Calculated properties

## amorphous In-Zn-O with In:Zn = 2:1, O atom (bonded to 1 In and 3 Zn; 3.06 Å from the defect) at an O vacancy holding one H (charge +1; as H on metal; the missing O was bonded to 1 In and 2 Zn; nearest metals Zn at 1.9 Å, In at 1.9 Å, Zn at 2.4 Å, In at 3.4 Å and In at 3.5 Å)
LAK on r2SCAN geometries results
remark: such values missed their lab check; a learned potential made the glass
NQCC C_Q for ¹⁷O: 1.60 MHz

## elementary step AlCl3* → AlCl2* + Cl* on the Al termination of Al3Ta(110) at 5.7 nm⁻² I precoverage, in-plane cell area 1.4 nm²
harmonic transition-state theory on rev-vdW-DF2 results
remark: this method missed its lab check on clean surfaces' barriers; may be too fast, as any rise to the separated fragments isn't counted
log10(k$_{1}$/s⁻¹), forward step, T = 200 °C: 6.1
log10(k$_{1}$/s⁻¹), forward step, T = 300 °C: 7.2
log10(k$_{1}$/s⁻¹), forward step, T = 400 °C: 7.9

## the 180° domain wall on (010) in polar orthorhombic (Pca21) ZrO2, with the tetragonal pattern reversed and the polar layers in register, which is locally Pbca, at -3% biaxial strain across the polar axis
r2SCAN meta-GGA results
remark: not checked against measurements
domain-wall energy: -72.2 mJ/m²
areal energy barrier for the whole domain wall to move by one step, oxygen not leaving its cation tetrahedron: 355.8 mJ/m²
polarization discontinuity across the wall, O retained in its cation tetrahedron: 125.6 μC/cm²

## a-InGaZnO$_{4}$ functionalized with OH at 6.9 groups/nm², O atom (in C4H13HfN2O; bonded to H and Hf; accepting an H bond from O) of the adsorbed product of the step O-Hf(NMe2)3* + H2O → O-Hf(NMe2)2(OH)* + HNMe2 (earlier: Hf(NMe2)4 binds at O-H and loses NMe2 as HNMe2), areal coverage of 0.86 per square nanometer
r2SCAN+rVV10 results
remark: one small patch, and a learned potential made the glass; the surface is metastable, as it has a lower form; the product may have lower forms
bond distance R(O–H): 0.96 Å
bond distance R(O–Hf): 2.04 Å
r(H···A) as hydrogen-bond acceptor from O–H: 1.64 Å
vertical distance above the highest heavy atom of the adsorbate-free surface: -0.5 Å

## elementary step *Ir(acac)2 → *Ir(acac) + *acac on the Ir(100) facet, acac: acetylacetonate
harmonic transition-state theory on rev-vdW-DF2 results
remark: this method missed its lab check on barriers; the barrier may be far too high, as the path may not begin at the reactant's lowest pose
log10(k$_{1}$/s⁻¹), forward step, T = 200 °C: 4.5
log10(k$_{1}$/s⁻¹), forward step, T = 300 °C: 6.0
log10(k$_{1}$/s⁻¹), forward step, T = 400 °C: 7.0
common logarithm of the rate constant of the back reaction in s⁻¹ per site, at 300 °C and unit coverages: 3.4

## silicon nitride wet-etch step in which H2O cleaves the Si-N bond of the model cluster SiF3-NHSi(OH)3 in aqueous solution, associative mechanism, in pure water, 3 extra water molecules treated explicitly
PBE0-D3(BJ)/SMD//B3LYP-D4 results
remark: this method missed its lab check; no saddle was found, so a constrained structure stands in for it
fourth transition-state free energy with respect to infinitely separated reactants (silicon–nitrogen bond cleavage, 25 °C): -14.9 kJ mol⁻¹

## (101) face of α-cristobalite (SiO$_{2}$) bearing 4.9 single silanols (≡Si–OH) per square nanometre, reaction O-W(NtBu)2(NMe2)* + NH3 → O-W(NtBu)2(NH2)* + HNMe2 (co-reactant's ligand exchange; following O-H* + W(NtBu)2(NMe2)2 → O-W(NtBu)2(NMe2)* + HNMe2; the grafted W is bonded to one O of the surface), 1.63 nm² supercell
transition-state theory on RPBE//r2SCAN+rVV10 results
remark: r2SCAN+rVV10 missed its lab check on barriers; a higher saddle may lie on the way
log10 of the barrier-crossing rate in s⁻¹ per vacant site from the gas phase at 100 °C and 1 Torr: -13.1
log10 of the barrier-crossing rate in s⁻¹ per vacant site from the gas phase at 200 °C and 1 Torr: -10.1
log10 of the barrier-crossing rate in s⁻¹ per vacant site from the gas phase at 300 °C and 1 Torr: -8.2
log10 of the barrier-crossing rate in s⁻¹ per vacant site from the gas phase at 400 °C and 1 Torr: -6.8
base-10 logarithm of the forward reaction rate constant (s⁻¹) from the adsorbed complex at 100 °C: -6.6
base-10 logarithm of the forward reaction rate constant (s⁻¹) from the adsorbed complex at 200 °C: -2.9

## diffusion of the pair of substitutional As and a vacancy on Si sites along the coherent interface of C54 TiSi2(001) with O-terminated α-quartz SiO2(0001), supercell of 1:1 surface unit cells, 0.1° in-plane rotation, -2.9% and -3.4% strain applied to SiO$_{2}$, indexed with a < b < c
r2SCAN meta-GGA results
remark: this method missed its lab check; an idealized interface
segregation energy of the defect from the TiSi$_{2}$ lattice interior (negative = trapped at the boundary): -2.40 eV